Relaxed structures from a DFT study of these cases:
- an O vacancy with added 2 H near the interface of Al2O3 on As-terminated GaAs(001)
- an O vacancy near the interface of Al2O3 on As-terminated GaAs(001)

They can include metastable forms and reference structures, such as a clean host or a free molecule. Learned potentials proposed many of the starting structures, and made any amorphous part.

A periodic cell (Al56As56Ga48H6O77, charge +2), relaxed in r2SCAN:
243
Lattice="11.3358 0 0 0 11.3358 0 -0.0883 -0.3394 31.3893" pbc="T T T"
As 10.138 4.018 0.23
As 3.613 3.544 0.277
As 1.136 6.548 0.299
As 7.51 7.327 0.35
As 0.869 0.395 0.388
H 11.297 5.267 0.433
As 10.307 10.028 0.574
As 4.826 10.145 0.751
As 6.531 0.573 0.941
Ga 8.478 5.408 1.579
Ga 11.282 2.459 1.725
Ga 2.708 5.277 1.716
Ga 5.335 2.659 1.762
Ga 0.015 8.07 1.823
Ga 5.864 8.192 1.907
Ga 2.742 11.015 1.913
Ga 8.546 10.924 2.096
As 7.038 3.945 3.031
As 4.214 6.754 3.083
As 1.348 3.867 3.226
As 9.845 6.716 3.209
As 4.108 1.161 3.316
As 9.895 1.173 3.302
As 1.425 9.48 3.271
As 7.122 9.538 3.484
Ga 5.631 5.343 4.526
Ga 8.399 2.587 4.621
Ga 11.265 5.293 4.62
Ga -0.011 10.982 4.643
Ga 2.729 2.542 4.742
Ga 2.847 8.077 4.655
Ga 5.591 11.043 4.694
Ga 8.53 8.079 4.781
As 4.235 3.959 6.033
As 1.387 6.689 6.038
As 1.357 1.056 6.098
As 7.041 1.121 6.054
As 9.842 3.925 6.068
As 7.016 6.684 6.072
As 4.197 9.566 6.061
As 9.932 9.575 6.09
Ga 5.617 2.529 7.469
Ga 11.255 2.475 7.481
Ga 2.804 5.323 7.491
Ga 8.436 5.309 7.512
Ga 0.004 8.134 7.471
Ga 5.624 8.157 7.469
Ga 2.785 10.977 7.503
Ga 8.467 11.003 7.463
As 4.221 1.084 8.869
As 9.867 1.061 8.906
As 1.373 3.883 8.873
As 7.029 3.896 8.915
As 9.889 6.738 8.869
As 4.212 6.755 8.893
As 1.385 9.541 8.903
As 7.052 9.569 8.866
Ga 2.795 2.484 10.305
Ga 8.446 2.477 10.321
Ga 5.628 5.349 10.31
Ga 11.283 5.305 10.291
Ga 8.463 8.141 10.287
Ga 2.796 8.151 10.336
Ga 11.279 10.943 10.303
Ga 5.648 11.011 10.284
As 1.378 1.026 11.673
As 7.07 1.049 11.738
As 4.215 3.935 11.7
As 9.832 3.932 11.714
As 1.38 6.689 11.715
As 7.079 6.721 11.732
As 9.848 9.534 11.727
As 4.235 9.595 11.689
Ga 11.243 2.441 13.015
Ga 5.685 2.562 13.084
Ga 11.229 8.053 13.106
Ga 5.67 8.195 13.075
Ga 2.821 11 13.126
Ga 2.795 5.308 13.178
Ga 8.463 10.949 13.193
Ga 8.437 5.309 13.251
As 4.244 1.204 14.443
As 1.329 3.773 14.44
As 1.359 9.47 14.411
As 9.914 1.066 14.514
As 4.305 6.79 14.508
As 7.016 9.526 14.609
As 7.027 3.862 14.68
As 9.893 6.696 14.683
Ga 0.11 10.991 15.844
Ga 2.8 8.158 15.875
Ga 5.632 11.137 15.853
Ga 2.795 2.516 15.961
Ga 11.219 5.018 15.964
Ga 8.507 2.384 16.071
Ga 5.519 5.297 16.055
Ga 8.496 8.194 16.124
As 1.915 6.071 17.017
As 3.621 10.247 17.018
As 9.701 10.005 17.146
As 1.807 0.647 17.329
As 3.692 4.342 17.437
As 7.031 0.95 17.518
As 10.16 3.434 17.537
As 7.095 6.654 17.522
H 5.974 2.057 17.73
H 1.493 6.376 18.435
Al 8.755 5.103 18.495
Al 4.077 10.273 19.341
H 4.465 8.637 19.378
Al 10.016 9.749 19.454
O 9.693 5.923 19.768
O 10.923 8.221 19.946
O 5.244 0.16 20.05
O 7.562 4.645 20.025
Al 6.896 6.383 19.959
O 8.347 10.028 20.081
O 2.498 10.31 20.147
Al 7.241 0.068 20.26
O 2.708 1.9 20.264
O 2.359 7.492 20.284
Al 1.429 0.527 20.447
O 5.392 3.137 20.427
Al 1.216 8.987 20.407
O 0.015 10.597 20.424
O 8.2 1.627 20.46
O 5.206 6.211 20.529
Al 4.411 1.675 20.599
O 0.251 1.959 20.606
O 0.525 4.647 20.582
Al 4.17 7.687 20.746
Al 7.164 3.092 20.752
O 2.916 4.598 20.822
Al 1.74 5.915 20.845
Al 1.605 3.227 20.927
O 7.853 7.53 20.89
Al 10.179 4.767 21.011
Al 9.676 7.364 20.987
Al 9.947 1.633 21.202
Al 4.617 4.634 21.168
H 5.395 8.805 21.312
Al 7.852 9.151 21.813
O 9.591 3.301 21.894
O 9.621 8.901 22.107
O 7.218 10.894 22.078
O 9.938 6.03 22.231
O 1.066 9.019 22.178
O 1.748 0.564 22.303
O 4.396 1.568 22.365
Al 10.941 10.124 22.374
O 10.121 0.414 22.451
O 6.986 2.875 22.54
O 1.384 6.34 22.545
O 3.774 7.57 22.49
O 1.491 3.417 22.873
O 4.868 4.433 22.874
Al 2.124 7.918 23.04
Al 3.375 0.291 23.071
Al 5.042 8.741 23.085
O 6.824 8.531 23.233
O 4.004 10.093 23.17
Al 8.54 3.047 23.346
Al 5.44 2.535 23.439
Al 1.352 1.776 23.567
Al 7.515 0.171 23.725
Al 1.378 5.028 23.721
Al 9.623 5.905 23.942
O 8.622 1.542 24.175
O 11.21 10.347 24.172
O 8.552 4.476 24.326
O 6.006 0.851 24.362
Al 10.036 0.412 24.521
O 2.737 1.124 24.513
O 8.847 7.357 24.472
O -0.047 1.813 24.584
Al 4.666 5.01 24.596
O 2.825 5.539 24.613
O 8.681 10.416 24.572
O 11.169 5.316 24.683
O 2.082 8.499 24.713
Al 6.794 7.627 24.813
O 5.021 8.161 24.844
O 5.032 3.27 24.966
O 6.347 5.878 25.002
Al 9.152 8.878 25.328
Al 0.802 9.563 25.405
Al 3.634 8.878 25.681
Al 7.548 4.832 25.806
Al 5.582 0.274 25.992
O 4.182 10.524 26.017
Al 2.821 0.538 26.209
O 7.618 8.473 26.266
O 10.753 8.755 26.288
Al 0.007 1.987 26.352
Al 2.802 5.984 26.384
O 10.288 0.561 26.514
O 4.224 4.998 26.511
Al 10.876 5.115 26.497
O 1.722 10.519 26.47
O 9.016 5.561 26.601
Al 4.787 3.336 26.73
O 4.47 1.47 26.843
O 1.717 1.938 26.829
O 6.964 -0.02 26.928
O 3.244 7.65 26.937
O 10.649 3.456 26.989
O 6.628 3.796 26.973
O 1.201 5.584 26.971
Al 7.748 8.379 27.991
Al 11.146 8.688 28.088
Al 10.342 0.33 28.274
O 3.808 3.129 28.44
Al 8.857 5.62 28.374
O 7.467 6.712 28.522
Al 6.955 0.1 28.638
Al 1.746 2.364 28.578
O 10.584 5.514 28.622
O 9.441 8.589 28.625
Al 4.467 1.371 28.741
Al 6.869 3.538 28.734
O 1.077 7.614 28.663
Al 2.999 7.705 28.727
O 0.171 10.337 28.715
O 11.2 1.777 28.8
Al 10.579 3.537 28.947
O 8.563 3.967 28.934
Al 1.091 5.737 28.87
O 5.162 -0.254 29.03
O 6.278 1.903 28.995
O 8.813 0.031 29.124
O 2.672 0.885 29.07
O 1.084 3.903 29.149
O 2.946 5.893 29.089
O 7.148 9.514 29.232
O 4.874 7.78 29.294
O 5.719 4.832 29.411
O 2.956 9.418 29.37
Al 1.761 10.736 29.52
Al 3.951 4.479 29.626
Al 6.131 6.554 29.745
Al 4.761 9.531 29.745
Al 8.841 9.733 29.934
H 6.819 0.398 30.875

A periodic cell (Al56As56Ga48H6O77, charge +1, net moment 1 μB), relaxed in r2SCAN:
243
Lattice="11.3358 0 0 0 11.3358 0 -0.0883 -0.3394 31.3893" pbc="T T T"
As 9.63 3.441 0.037
As 3.656 3.504 0.239
As 1.156 6.514 0.26
As 7.562 7.291 0.283
As 0.89 0.389 0.377
H 0.089 5.456 0.485
As 10.355 10 0.555
As 4.872 10.139 0.738
As 6.586 0.57 0.91
Ga 8.599 5.268 1.389
Ga 11.18 2.509 1.616
Ga 5.406 2.666 1.739
Ga 2.736 5.249 1.682
Ga 0.065 8.056 1.806
Ga 5.926 8.164 1.866
Ga 2.777 11.01 1.886
Ga 8.604 10.924 2.075
As 7.097 3.962 2.991
As 4.264 6.725 3.034
As 1.341 3.838 3.141
As 9.867 6.665 3.108
As 1.467 9.471 3.245
As 4.15 1.16 3.273
As 9.96 1.152 3.287
As 7.168 9.525 3.442
Ga 5.677 5.318 4.489
Ga 8.436 2.565 4.57
Ga 11.3 5.286 4.551
Ga 2.898 8.06 4.608
Ga 0.028 10.963 4.626
Ga 2.739 2.538 4.675
Ga 8.578 8.034 4.707
Ga 5.631 11.03 4.654
As 7.076 1.113 6.019
As 4.252 3.946 5.989
As 9.882 3.919 6.02
As 1.422 6.677 5.992
As 7.056 6.674 6.034
As 9.963 9.541 6.046
As 4.24 9.554 6.026
As 1.4 1.05 6.068
Ga 5.647 2.521 7.423
Ga 11.295 2.475 7.438
Ga 2.839 5.316 7.449
Ga 0.046 8.122 7.431
Ga 5.671 8.149 7.431
Ga 8.506 10.987 7.417
Ga 8.483 5.301 7.467
Ga 2.832 10.972 7.467
As 4.258 1.083 8.847
As 1.405 3.885 8.846
As 9.925 6.737 8.841
As 7.089 9.569 8.84
As 9.902 1.06 8.868
As 7.065 3.894 8.875
As 4.248 6.753 8.862
As 1.42 9.54 8.869
Ga 2.831 2.484 10.273
Ga 8.483 2.479 10.284
Ga -0.013 5.308 10.257
Ga 5.675 5.348 10.272
Ga 8.508 8.149 10.258
Ga 2.837 8.154 10.3
Ga -0.017 10.947 10.267
Ga 5.688 11.011 10.257
As 1.409 1.034 11.655
As 7.109 1.053 11.719
As 4.262 3.937 11.672
As 9.863 3.945 11.687
As 1.411 6.704 11.688
As 7.113 6.739 11.71
As 4.263 9.609 11.672
As 9.88 9.555 11.71
Ga 11.264 2.447 12.985
Ga 5.719 2.552 13.063
Ga 2.85 5.326 13.125
Ga 11.279 8.082 13.072
Ga 5.707 8.217 13.054
Ga 2.853 11.01 13.115
Ga 8.477 5.327 13.218
Ga 8.504 10.974 13.191
As 1.402 3.773 14.378
As 1.376 9.501 14.414
As 9.951 1.099 14.525
As 4.29 1.2 14.457
As 4.338 6.809 14.487
As 7.043 9.547 14.613
As 7.061 3.878 14.652
As 9.924 6.739 14.658
Ga -0.016 5.056 15.849
Ga 2.852 8.205 15.848
Ga 2.829 2.519 15.946
Ga 0.122 10.994 15.866
Ga 5.678 11.153 15.904
Ga 5.553 5.297 16.011
Ga 8.54 2.443 16.077
Ga 8.552 8.261 16.123
As 1.977 6.097 16.978
As 3.661 10.247 17.067
As 9.594 10.18 17.142
As 1.836 0.675 17.333
As 3.734 4.357 17.416
As 10.271 3.515 17.486
As 7.088 6.652 17.537
As 7.012 1.052 17.599
H 5.919 2.14 17.778
Al 9.109 5.466 18.093
H 1.49 6.337 18.39
Al 9.96 9.879 19.425
Al 3.906 9.999 19.416
O 9.575 6.069 19.687
O 10.813 8.317 19.918
Al 7.008 6.3 20.019
O 2.265 10.328 20.032
O 8.331 10.158 20.114
O 4.774 0.027 20.321
Al 7.435 0.344 20.293
O 2.664 2.004 20.323
O 2.159 7.483 20.265
Al 1.377 0.588 20.409
O 5.179 6.302 20.4
Al 1.077 9.032 20.381
O 8.452 1.801 20.537
Al 4.015 7.721 20.479
O 11.218 10.699 20.492
Al 4.376 1.81 20.646
O 0.236 2.015 20.631
O 5.279 3.351 20.552
O 7.707 4.667 20.607
O 0.27 4.674 20.654
O 2.755 4.705 20.808
Al 1.483 5.938 20.832
Al 7.066 3.027 20.873
O 7.784 7.652 20.861
Al 1.486 3.304 20.956
Al 9.775 4.794 20.97
Al 9.602 7.467 20.978
Al 4.474 4.818 21.068
H 4.859 10.967 21.232
Al 10.022 1.752 21.381
Al 7.83 9.26 21.772
O 9.658 3.361 22.143
O 9.569 8.971 22.144
O 7.234 10.992 22.113
O 9.791 6.117 22.189
O 1.001 9.057 22.157
O 1.687 0.598 22.303
O 3.788 7.724 22.346
O 4.341 1.673 22.436
Al 10.9 10.197 22.39
O 10.119 0.489 22.59
O 1.342 6.364 22.566
O 6.901 2.859 22.693
H 4.375 6.222 22.725
O 4.671 5.278 22.84
O 4.214 10.294 22.781
O 1.472 3.45 22.922
Al 3.295 0.342 23.021
Al 2.073 7.937 22.952
O 6.676 8.576 23.138
Al 4.934 8.825 23.209
Al 8.5 3.08 23.46
Al 1.311 1.805 23.613
Al 5.512 2.232 23.61
Al 7.592 0.173 23.772
Al 1.298 5.064 23.764
Al 9.531 5.943 23.908
O 11.234 10.381 24.195
O 8.604 1.571 24.297
O 8.454 4.548 24.379
O 6.046 0.757 24.453
O 2.704 1.06 24.519
O 8.724 7.395 24.451
Al 10.063 0.443 24.601
O 2.096 8.536 24.607
O 8.703 10.409 24.604
O -0.042 1.844 24.68
Al 4.589 5.132 24.699
O 11.073 5.366 24.674
O 2.725 5.591 24.692
O 4.921 3.361 24.795
Al 6.748 7.683 24.794
O 4.904 8.225 24.869
O 6.274 5.962 25.084
Al 9.121 8.87 25.361
Al 0.784 9.519 25.382
Al 3.474 8.94 25.798
Al 7.503 4.915 25.872
O 4.234 10.526 25.973
Al 5.63 0.225 26.103
Al 2.838 0.502 26.218
O 7.551 8.524 26.256
O 10.742 8.723 26.271
O 1.893 10.312 26.43
O 10.299 0.502 26.533
Al -0.02 1.981 26.475
O 4.166 4.981 26.515
Al 10.795 5.107 26.499
Al 2.715 5.959 26.495
O 8.993 5.635 26.64
Al 4.742 3.319 26.67
O 4.49 1.475 26.799
O 1.729 1.867 26.827
O 6.548 3.771 26.908
O 7.031 -0.026 26.996
O 10.586 3.465 27.009
O 1.094 5.582 27.002
O 3.166 7.64 26.96
Al 7.695 8.399 27.986
Al 11.119 8.665 28.101
Al 10.328 0.285 28.306
O 3.758 3.109 28.394
Al 8.827 5.662 28.433
O 7.397 6.73 28.47
Al 1.759 2.349 28.579
O 9.401 8.579 28.599
Al 6.962 0.102 28.713
O 11.223 1.75 28.698
Al 6.799 3.551 28.71
O 10.535 5.499 28.738
O 1.043 7.605 28.685
O 0.194 10.314 28.673
Al 4.453 1.375 28.761
Al 2.956 7.695 28.762
O 8.45 4.023 28.873
Al 1.026 5.725 28.943
O 5.142 -0.267 28.984
O 2.675 0.855 29.049
O 6.237 1.907 28.983
O 2.911 5.862 28.988
Al 10.55 3.524 29.083
O 8.817 -0.025 29.162
O 1.075 3.873 29.161
O 4.827 7.764 29.293
O 7.105 9.504 29.254
O 5.653 4.843 29.352
O 2.945 9.41 29.373
Al 3.904 4.462 29.597
Al 1.752 10.721 29.56
Al 6.099 6.547 29.733
Al 4.758 9.523 29.746
Al 8.805 9.668 29.986
H 6.875 0.396 30.838

A periodic cell (Al56As56Ga48H6O77), relaxed in r2SCAN:
243
Lattice="11.3358 0 0 0 11.3358 0 -0.0883 -0.3394 31.3893" pbc="T T T"
As 9.63 3.439 0.051
As 3.657 3.514 0.249
As 1.164 6.52 0.272
As 7.561 7.293 0.286
As 0.89 0.391 0.384
H 0.098 5.461 0.503
As 10.356 10.002 0.561
As 4.875 10.141 0.741
As 6.589 0.575 0.911
Ga 8.606 5.274 1.39
Ga 11.186 2.515 1.621
Ga 5.41 2.675 1.735
Ga 2.744 5.259 1.689
Ga 0.071 8.064 1.81
Ga 5.931 8.171 1.868
Ga 2.78 11.018 1.885
Ga 8.608 10.932 2.075
As 7.1 3.972 2.986
As 4.271 6.735 3.034
As 1.346 3.848 3.141
As 9.871 6.675 3.106
As 1.473 9.481 3.244
As 4.155 1.17 3.268
As 9.965 1.159 3.286
As 7.173 9.534 3.44
Ga 5.685 5.33 4.485
Ga 11.306 5.298 4.546
Ga 8.442 2.578 4.562
Ga 2.906 8.073 4.604
Ga 0.035 10.973 4.624
Ga 5.636 11.043 4.647
Ga 2.746 2.549 4.671
Ga 8.585 8.045 4.705
As 7.081 1.129 6.004
As 9.886 3.933 6.009
As 4.259 3.96 5.979
As 1.428 6.69 5.98
As 7.062 6.687 6.026
As 4.246 9.569 6.015
As 9.969 9.554 6.039
As 1.406 1.063 6.06
Ga 5.656 2.537 7.412
Ga 11.302 2.492 7.427
Ga 2.845 5.333 7.437
Ga 0.055 8.136 7.421
Ga 5.678 8.167 7.421
Ga 8.511 11.006 7.404
Ga 8.492 5.316 7.458
Ga 2.841 10.988 7.458
As 4.269 1.101 8.829
As 9.906 1.079 8.848
As 1.411 3.905 8.826
As 4.252 6.774 8.843
As 9.935 6.754 8.823
As 7.094 9.591 8.82
As 7.073 3.91 8.858
As 1.428 9.557 8.852
Ga -0.003 5.327 10.245
Ga 8.518 8.173 10.234
Ga -0.011 10.967 10.246
Ga 5.696 11.032 10.246
Ga 2.841 2.507 10.251
Ga 8.492 2.498 10.272
Ga 5.683 5.371 10.25
Ga 2.844 8.174 10.288
As 1.416 1.056 11.617
As 4.267 3.965 11.64
As 7.12 1.072 11.701
As 9.871 3.967 11.665
As 1.417 6.727 11.67
As 7.12 6.768 11.671
As 4.268 9.63 11.652
As 9.89 9.575 11.681
Ga 11.28 2.465 12.959
Ga 5.725 2.584 13.033
Ga 5.723 8.241 13.031
Ga 2.863 5.352 13.107
Ga 11.283 8.107 13.058
Ga 2.848 11.034 13.088
Ga 8.481 5.366 13.187
Ga 8.52 10.988 13.175
As 1.409 3.803 14.344
As 4.284 1.226 14.401
As 1.375 9.529 14.393
As 9.976 1.113 14.488
As 4.355 6.836 14.458
As 7.072 3.921 14.597
As 9.922 6.771 14.636
As 7.055 9.565 14.587
Ga 5.72 -0.108 15.843
Ga -0.014 5.086 15.819
Ga 2.875 8.246 15.816
Ga 2.839 2.546 15.907
Ga 0.127 11.014 15.871
Ga 8.533 2.455 16.003
Ga 5.569 5.319 15.989
Ga 8.556 8.29 16.131
As 1.988 6.137 16.925
As 3.701 10.285 17.017
As 9.584 10.217 17.149
As 1.867 0.704 17.296
As 10.274 3.529 17.419
As 3.737 4.385 17.377
As 7.039 1.119 17.497
As 7.093 6.655 17.538
H 5.958 2.231 17.599
Al 9.101 5.447 18.101
H 1.52 6.393 18.336
Al 3.828 9.94 19.367
Al 9.859 9.943 19.468
O 9.584 6.045 19.688
O 10.721 8.352 19.891
O 2.172 10.283 19.948
Al 6.985 6.257 20.035
O 8.218 10.212 20.145
O 2.075 7.454 20.261
O 4.645 -0.136 20.37
Al 1.43 0.578 20.431
O 2.764 1.958 20.358
O 5.158 6.305 20.416
Al 3.951 7.685 20.445
Al 0.995 9.013 20.356
Al 7.319 0.431 20.455
O 11.158 10.72 20.522
Al 4.577 1.731 20.642
O 8.519 1.777 20.556
O 0.296 1.997 20.641
O 5.247 3.421 20.605
O 7.717 4.617 20.592
O 0.262 4.627 20.659
Al 7.009 2.95 20.849
O 2.74 4.722 20.818
Al 1.557 3.272 20.944
Al 1.435 5.912 20.854
O 7.76 7.635 20.851
Al 9.758 4.759 20.973
Al 9.566 7.454 20.963
Al 4.448 4.837 21.121
H 4.715 10.795 21.271
Al 10.068 1.736 21.383
Al 7.799 9.262 21.774
O 0.959 9.04 22.138
O 9.537 8.969 22.142
O 9.703 3.347 22.172
O 9.78 6.107 22.18
O 7.236 10.962 22.226
O 1.708 0.559 22.318
O 3.749 7.714 22.327
Al 10.874 10.193 22.39
O 4.378 1.644 22.461
O 10.152 0.504 22.636
O 1.324 6.349 22.588
O 6.915 2.875 22.723
H 4.321 6.25 22.763
O 1.502 3.428 22.932
O 4.645 5.314 22.883
Al 2.041 7.938 22.937
O 4.184 10.249 22.86
Al 3.325 0.344 23.029
O 6.657 8.517 23.139
Al 4.917 8.772 23.215
Al 8.516 3.063 23.455
Al 1.323 1.783 23.608
Al 5.531 2.235 23.62
Al 1.306 5.034 23.766
Al 7.595 0.173 23.851
Al 9.536 5.923 23.895
O 11.224 10.348 24.204
O 8.62 1.571 24.338
O 8.475 4.53 24.394
O 6.051 0.773 24.508
O 2.711 1.048 24.532
O 8.736 7.373 24.463
Al 10.079 0.437 24.603
O 2.085 8.513 24.605
O -0.016 1.83 24.698
Al 4.586 5.13 24.722
O 11.076 5.34 24.671
O 2.71 5.562 24.723
O 8.715 10.405 24.658
O 4.913 3.358 24.81
Al 6.752 7.653 24.795
O 4.889 8.173 24.878
O 6.286 5.938 25.109
Al 9.129 8.852 25.368
Al 0.783 9.496 25.384
Al 3.471 8.915 25.791
Al 7.517 4.889 25.877
O 4.234 10.497 26.007
Al 5.621 0.208 26.128
Al 2.834 0.48 26.221
O 7.552 8.501 26.261
O 10.746 8.701 26.286
O 1.884 10.296 26.434
Al -0.006 1.97 26.479
O 4.163 4.974 26.543
Al 10.795 5.08 26.474
Al 2.701 5.942 26.511
O 10.312 0.5 26.557
Al 4.741 3.307 26.671
O 9.008 5.611 26.662
O 4.485 1.46 26.821
O 1.733 1.844 26.857
O 6.55 3.753 26.919
O 7.027 -0.05 27.016
O 10.605 3.452 27.034
O 1.073 5.579 27.023
O 3.15 7.628 26.968
Al 7.698 8.388 27.99
Al 11.121 8.66 28.107
Al 10.333 0.284 28.323
O 3.759 3.098 28.409
Al 8.834 5.642 28.45
O 7.407 6.719 28.484
Al 1.758 2.335 28.602
O 9.403 8.573 28.608
Al 6.962 0.092 28.729
O 11.228 1.742 28.743
Al 6.795 3.539 28.715
O 1.038 7.599 28.704
O 0.195 10.307 28.689
Al 4.452 1.365 28.768
O 10.529 5.48 28.811
Al 2.948 7.688 28.766
O 8.444 4.006 28.89
O 5.142 -0.276 29.001
O 6.235 1.896 28.999
Al 1.016 5.718 28.956
O 2.904 5.857 28.996
O 2.679 0.847 29.083
Al 10.562 3.519 29.107
O 8.818 -0.033 29.177
O 1.087 3.867 29.182
O 4.826 7.753 29.297
O 7.106 9.489 29.264
O 5.652 4.836 29.362
O 2.944 9.399 29.386
Al 3.901 4.458 29.596
Al 1.752 10.712 29.572
Al 6.101 6.539 29.734
Al 4.758 9.511 29.75
Al 8.806 9.657 29.991
H 6.881 0.397 30.841

A periodic cell (Al56As56Ga48H6O77, charge +2), relaxed in HSE06:
243
Lattice="11.3358 0 0 0 11.3358 0 -0.0883 -0.3394 31.3893" pbc="T T T"
As 9.625 3.443 0.004
As 3.646 3.486 0.216
As 1.134 6.487 0.232
As 7.574 7.315 0.265
As 0.881 0.386 0.367
H 0.07 5.43 0.478
As 10.362 10.011 0.54
As 4.875 10.143 0.734
As 6.581 0.562 0.902
Ga 8.6 5.275 1.365
Ga 11.177 2.517 1.597
Ga 5.406 2.665 1.726
Ga 2.734 5.243 1.66
Ga 0.063 8.049 1.779
Ga 5.925 8.158 1.854
Ga 2.774 11.007 1.878
Ga 8.603 10.921 2.067
As 7.101 3.961 2.976
As 4.262 6.716 3.02
As 1.342 3.834 3.127
As 9.866 6.661 3.093
As 1.462 9.463 3.229
As 4.152 1.156 3.262
As 9.964 1.152 3.273
As 7.165 9.52 3.432
Ga 5.676 5.31 4.479
Ga 11.298 5.279 4.543
Ga 8.435 2.558 4.562
Ga 2.896 8.052 4.6
Ga 0.026 10.956 4.615
Ga 5.629 11.024 4.649
Ga 2.737 2.529 4.67
Ga 8.576 8.026 4.7
As 7.077 1.103 6.02
As 4.253 3.936 5.988
As 9.882 3.909 6.021
As 1.422 6.667 5.992
As 7.055 6.663 6.032
As 4.239 9.543 6.027
As 9.962 9.533 6.044
As 1.399 1.038 6.068
Ga 5.646 2.508 7.426
Ga 11.294 2.462 7.441
Ga 0.045 8.112 7.432
Ga 5.672 8.135 7.435
Ga 8.506 10.975 7.422
Ga 2.839 5.304 7.452
Ga 8.482 5.29 7.47
Ga 2.83 10.959 7.469
As 9.904 1.044 8.883
As 4.258 1.069 8.859
As 1.407 3.869 8.859
As 7.065 3.88 8.887
As 4.25 6.736 8.877
As 9.926 6.725 8.853
As 1.42 9.526 8.882
As 7.092 9.552 8.855
Ga 2.831 2.466 10.29
Ga 8.484 2.465 10.295
Ga -0.011 5.294 10.267
Ga 5.675 5.328 10.29
Ga 2.837 8.137 10.311
Ga 8.51 8.131 10.278
Ga -0.016 10.93 10.285
Ga 5.688 10.994 10.266
As 1.413 1.013 11.688
As 7.108 1.037 11.739
As 4.263 3.915 11.706
As 9.867 3.929 11.709
As 1.414 6.683 11.712
As 7.118 6.712 11.741
As 9.884 9.537 11.743
As 4.264 9.591 11.692
Ga 11.266 2.433 13.008
Ga 5.72 2.524 13.092
Ga 11.287 8.059 13.099
Ga 5.703 8.191 13.068
Ga 2.862 10.987 13.143
Ga 2.847 5.304 13.154
Ga 8.485 5.298 13.249
Ga 8.501 10.962 13.209
As 1.406 3.744 14.426
As 4.298 1.172 14.511
As 4.337 6.787 14.522
As 1.392 9.474 14.456
As 9.951 1.084 14.56
As 7.042 9.525 14.632
As 7.064 3.842 14.701
As 9.937 6.709 14.7
Ga -0.007 5.026 15.9
Ga 2.85 8.163 15.896
Ga 0.126 10.972 15.88
Ga 5.647 11.076 15.943
Ga 2.833 2.49 15.993
Ga 5.555 5.276 16.033
Ga 8.567 2.435 16.125
Ga 8.558 8.244 16.122
As 1.999 6.046 17.035
As 3.636 10.224 17.142
As 9.579 10.179 17.144
As 1.83 0.638 17.382
As 3.754 4.33 17.456
As 7.088 6.663 17.539
As 10.259 3.5 17.571
As 7.009 0.967 17.657
H 5.912 2.028 17.946
Al 9.104 5.481 18.101
H 1.519 6.296 18.45
Al 10.053 9.808 19.387
Al 3.994 10.069 19.493
O 9.592 6.097 19.686
O 10.899 8.287 19.949
Al 7.003 6.366 20.002
Al 7.483 0.184 20.147
O 8.443 10.079 20.109
O 2.362 10.386 20.127
O 4.981 0.2 20.334
O 2.582 2.035 20.311
O 2.226 7.507 20.281
Al 1.338 0.602 20.395
O 5.178 6.308 20.388
Al 1.152 9.061 20.416
Al 4.058 7.756 20.521
O -0.058 10.665 20.46
O 8.201 1.773 20.552
O 0.15 2.017 20.624
O 5.338 3.272 20.553
O 7.678 4.766 20.608
Al 4.253 1.872 20.675
O 0.285 4.705 20.661
O 2.772 4.676 20.813
Al 1.534 5.951 20.827
O 7.807 7.66 20.882
Al 7.115 3.177 20.965
Al 1.419 3.312 20.985
Al 4.497 4.801 21.028
Al 9.804 4.833 20.956
Al 9.636 7.473 20.993
H 5.028 -0.198 21.247
Al 9.908 1.736 21.326
Al 7.861 9.237 21.795
O 9.529 3.353 22.045
O 7.209 10.977 22.011
O 9.805 6.114 22.201
O 9.601 8.955 22.159
O 1.034 9.076 22.18
O 1.649 0.637 22.294
O 4.292 1.703 22.438
O 3.819 7.747 22.369
Al 10.908 10.202 22.382
O 10.043 0.461 22.506
O 1.364 6.375 22.556
O 6.867 2.878 22.716
H 4.426 6.202 22.697
O 4.229 10.343 22.732
O 4.691 5.255 22.806
O 1.423 3.465 22.925
Al 3.251 0.341 23.012
Al 2.097 7.939 22.965
O 6.683 8.619 23.148
Al 4.941 8.881 23.218
Al 8.482 3.088 23.472
Al 1.279 1.819 23.621
Al 5.477 2.231 23.624
Al 7.587 0.164 23.692
Al 1.289 5.089 23.772
Al 9.528 5.958 23.925
O 8.588 1.559 24.248
O 11.232 10.425 24.175
O 6.048 0.744 24.407
O 8.448 4.555 24.368
O 8.709 7.408 24.441
O 2.675 1.066 24.504
Al 10.034 0.442 24.612
O 2.093 8.556 24.606
O 8.688 10.41 24.557
O 11.248 1.852 24.665
Al 4.583 5.135 24.686
O 11.069 5.386 24.681
O 2.733 5.607 24.674
O 4.906 3.366 24.792
Al 6.735 7.705 24.799
O 4.91 8.275 24.871
O 6.263 5.978 25.058
Al 9.108 8.882 25.35
Al 0.776 9.546 25.365
Al 3.461 8.969 25.802
Al 7.486 4.936 25.863
O 4.222 10.557 25.942
Al 5.626 0.24 26.079
Al 2.833 0.519 26.211
O 7.551 8.541 26.249
O 10.732 8.751 26.246
O 1.896 10.322 26.411
O 10.279 0.503 26.516
Al -0.039 1.985 26.476
O 4.168 4.995 26.494
Al 10.791 5.125 26.53
Al 2.724 5.976 26.49
O 8.975 5.647 26.616
Al 4.737 3.336 26.673
O 4.487 1.491 26.773
O 1.716 1.881 26.797
O 6.54 3.79 26.894
O 3.172 7.656 26.95
O 7.02 -0.011 26.975
O 10.569 3.471 26.991
O 1.109 5.584 26.98
Al 7.696 8.411 27.98
Al 11.116 8.675 28.087
Al 10.32 0.284 28.292
O 3.76 3.121 28.37
Al 8.813 5.672 28.409
O 7.39 6.744 28.453
Al 1.755 2.357 28.551
O 9.401 8.59 28.582
Al 6.954 0.109 28.692
Al 4.452 1.385 28.747
O 11.221 1.752 28.652
Al 6.789 3.565 28.7
O 10.535 5.512 28.654
O 1.041 7.613 28.661
O 0.191 10.322 28.652
Al 2.955 7.706 28.751
O 8.437 4.043 28.86
Al 1.031 5.732 28.922
O 5.137 -0.257 28.971
O 2.67 0.863 29.012
O 6.231 1.918 28.959
O 2.911 5.871 28.969
O 8.809 -0.017 29.142
Al 10.549 3.527 29.055
O 1.066 3.878 29.13
O 7.106 9.518 29.235
O 5.648 4.857 29.345
O 4.819 7.777 29.288
O 2.939 9.42 29.362
Al 1.748 10.733 29.546
Al 3.901 4.469 29.587
Al 6.096 6.564 29.725
Al 4.748 9.535 29.741
Al 8.8 9.68 29.974
H 6.864 0.396 30.83
